Calculations on an O atom (neighbours Ga at 1.86 Å (which has 4 O), In at 2.25 Å (4 O), Zn at 2.25 Å (4 O), In at 2.29 Å (6 O); 2.45 Å from the defect) at an O vacancy (charge 0; the missing O was bonded to 1 In, 1 Ga and 1 Zn; nearest metals Ga at 1.5 Å, In at 1.7 Å, Zn at 2.0 Å, Ga at 3.1 Å and Zn at 3.5 Å) in amorphous In-Ga-Zn-O (In:Ga:Zn = 2:1:1) with HSE06 on r²SCAN geometries (remark: such values missed their lab check; a learned potential made the glass) yield a quadrupole coupling C_Q of ¹⁷O of -2.83 MHz and a field-gradient asymmetry η of 0.77.